Computed values

* AsTeSe3 [P21/m]: r2SCAN+rVV10, with independent particles thin-film extinction coefficient (k) at λ = 193 nm 1.31, film n at 193 nm 1.11
* Bi2Sb2Se3 [R-3m]: r2SCAN+D4, with independent particles thin-film extinction coefficient (k) at λ = 193 nm 1.37, film n at 193 nm 0.90
* antifluorite ORb2: r2SCAN with the gap of HSE06, with independent particles thin-film extinction coefficient (k) at λ = 193 nm 0.28, film n at 193 nm 1.99
* TaMnP [Pnma]: r2SCAN, with independent particles thin-film extinction coefficient (k) at λ = 193 nm 2.06, film n at 193 nm 2.36